At the LAK on r2SCAN geometries level, an O atom (bonded to 1 In and 2 Zn; 2.44 Å from the defect) at an O vacancy holding two H (charge 0; as two H on metals; the missing O was bonded to 1 In and 3 Zn; nearest metals Zn at 1.8 Å, In at 2.1 Å, Zn at 2.1 Å, Zn at 2.6 Å and Zn at 3.5 Å) in a-InGaZnO (In:Ga:Zn = 1:1:2) (remark: such values missed their lab check; a learned potential made the glass) shows a quadrupole coupling C_Q of ¹⁷O of 4.03 MHz.

According to r2SCAN, a Ga atom (with a share of the trapped electrons; neighbours O at 1.89, 1.90 and 1.96 Å; nearest metal In at 2.87 Å; 1.43 Å from the defect) at an O vacancy (charge 0; the missing O was bonded to 1 In, 1 Ga and 1 Zn; nearest metals Ga at 1.4 Å, In at 1.8 Å, Zn at 2.0 Å, In at 3.6 Å and In at 3.8 Å) in a-InGaZnO (In:Ga:Zn = 2:1:1) (remark: not checked against measurements; a learned potential made the glass; with the core hole its sign may differ) has an initial-state Ga 1s binding-energy shift (relative to its element's mean in the defect-free film) of 0.07 eV and an initial-state Ga 1s binding-energy shift (relative to the same atom without the defect) of 0.37 eV.

At the r2SCAN+rVV10 level, SiMe3Cl adsorbed on amorphous SiO2 with 4.1 OH per nm² (molecular adsorption, coverage 0.69 nm⁻²) (remark: one small patch, and a learned potential made the glass; the surface is metastable, as it has a lower form) shows a shortest hydrogen bond (O-H···Cl, from the surface's H to the acceptor) of 2.22 Å, a largest change in Si-Cl bond length on adsorption of 0.069 Å and a largest change in Si-C bond length on adsorption of -0.011 Å.

According to rev-vdW-DF2, gaseous Cu(C9H15N2)2 (C9H15N2 has SMILES CCN=C(C)C=C1CCC[N-]1) (from the crystal with space group C2/c, 2 formula units per primitive cell) has a dipole moment of 0.28 D and a mean Cu-N bond length of 1.963 Å.

At the RPBE ΔSCF on r2SCAN+rVV10 geometries level, a C atom (in C2H5; bonded to 3 H and C) of reacted ZnEt2 (split into C2H5Zn (on Ir) and C2H5 (on Ir)) on bare Ir(111) (coverage 0.98 per nm²) (remark: not checked against measurements; other products may be lower) shows a core-level C 1s binding-energy shift (relative to C bonded to 3 H and C in gaseous ZnEt2, after adding the adsorbate-free surface's work function) of -1.44 eV.

According to HSE06, nitrogen substituting for oxygen in β-Ga$_{2}$O$_{3}$ in #12 (charge 0, spin 1/2, on the O site with 3 Ga at a mean 1.87 Å, about Cs symmetry, nucleus: Ga with 4 O at 1.83 to 1.86 Å, 3.39 Å from the atom with the most spin, mean of 2 alike) (remark: the isotropic part lacks core polarization) has a principal ⁶⁹Ga hyperfine value (smallest in size) of -5.45 MHz, a principal ⁶⁹Ga hyperfine value (middle in size) of -6.60 MHz and a principal ⁶⁹Ga hyperfine value (largest in size) of -6.65 MHz.

At the rev-vdW-DF2//r2SCAN+rVV10 level, the reaction GeH4(g) → GeH3* + H* (dissociative adsorption) at the two atoms of one dimer (bare Ge and bare Ge) on otherwise Cl-covered Ge(001) with a (2×1) reconstruction (2.56 nm² surface cell) (remark: not checked against measurements; other bonds change too; the product isn't quite the equation's) shows a reaction energy (from the separated reactants to the product) of 0.06 eV.

At the PBE0-D3(BJ)//ωB97X-D3(BJ) level, the gas-phase dissociation n-C3F7OCH3 → CH3OCF2CFCF3 + F (parent molecule: heptafluoropropyl methyl ether) (remark: not checked against measurements) shows a bond dissociation energy at 0 K of 4.80 eV.

According to a collision-limit estimate on ωB97M(2)//PBE0-D3(BJ), the gas-phase reaction Ru(hfac)2 → Ru(hfac) + hfac (hfac: hexafluoroacetylacetonato) (remark: not checked against measurements; a ground state's spin is unsure) has a log10 of an upper bound on the high-pressure rate constant in s⁻¹ (200 °C) of -28.6, a log10 of an upper bound on the high-pressure rate constant in s⁻¹ (300 °C) of -19.8 and a log10 of an upper bound on the high-pressure rate constant in s⁻¹ (400 °C) of -13.6.

According to harmonic transition-state theory on r2SCAN+rVV10//rev-vdW-DF2, the reaction Si2* → 2 Si* on Si-terminated MnP-type RhSi(011) (axes b < a < c) (remark: the same calculation in rev-vdW-DF2 missed its lab check on barriers) has a log10 of the forward rate constant in s⁻¹ (200 °C) of 11.5, a log10 of the forward rate constant in s⁻¹ (300 °C) of 11.7, a log10 of the forward rate constant in s⁻¹ (400 °C) of 11.8 and a log10 of the backward rate constant in s⁻¹ (300 °C, per site at unit coverages) of 7.4.

At the r2SCAN+rVV10 level, the polar Pca2₁ phase of ZrO$_{2}$ with 6.25 cat.% Te (fully relaxed, one Zr$_{30}$Te$_{2}$O$_{64}$ special quasirandom structure (SQS), single-domain, x_1 along the long axis and x_3 along P, with P referenced to fluorite) (remark: not checked against measurements) shows an elastic constant C44 of 87 GPa, an elastic constant C55 of 89 GPa and an elastic constant C66 of 118 GPa.

According to HSE06, substitutional Si at the C site near the interface between SiO$_{2}$ and the polar faces of 4H-SiC (Si-coordinated site (CN = 4) in 4H-SiC, d = 1.1 Å from interface 1, (0001) Si face in contact with SiO$_{2}$) (remark: one site in one model; shallow levels aren't counted) has a stable charge with the Fermi level at the VBM of 4H-SiC of 1 e and a stable charge with the Fermi level at the CBM of 4H-SiC of 0.00 e.

According to HSE06 on r2SCAN+rVV10 geometries, zinc blende GaN co-doped with 4.17% Mg and 4.17% Si on the cation sites (relaxed lattice parameters and positions (zero stress), one Ga$_{44}$Mg$_{2}$Si$_{2}$N$_{48}$ SQS, no configurational averaging) (remark: this method missed its lab check) has a theoretical band gap (counting any defect levels) of 2.88 eV.

At the r2SCAN+rVV10 level, EtOH adsorbed on bare bixbyite Y2O3(111) (molecular adsorption, coverage 0.52 nm⁻²) (remark: at best metastable, as a reacted form is lower in r2SCAN+rVV10) shows a net Bader charge on the adsorbate of -0.07 e and a vacuum level shift on adsorption of -0.16 eV.

At the rev-vdW-DF2 level, the reaction CH3NHCH* → CH3NHC* + H* on Ru(0001) shows a C-H distance in the transition state (breaking bond) of 1.46 Å, a magnitude of the transition state's imaginary frequency (rigid slab) of 708 cm-1, a net Bader charge on the adsorbate in the transition state of -0.31 e and a zero-point correction to the forward barrier of -0.12 eV.

At the ωB97X-D3(BJ) level, the pre-reactive complex in the gas-phase reaction of HfCl$_{4}$ with Si(OCH$_{3}$)(OSiH$_{3}$)$_{3}$ to give Hf(CH$_{3}$O)Cl$_{3}$ and SiCl(OSiH$_{3}$)$_{3}$ (singlet; second reactant: a molecular model of a methoxy group; surface modeled: silica) shows an entropy at 298 K and 1 bar relative to the separated reactants of -218.3 J/(mol K), a Hf-O distance (additional bond between the two reactants) of 2.33 Å, a Hf-O Mayer bond order (additional bond between the two reactants) of 0.28 and a total Hirshfeld charge on the first reactant's atoms of -0.28 e.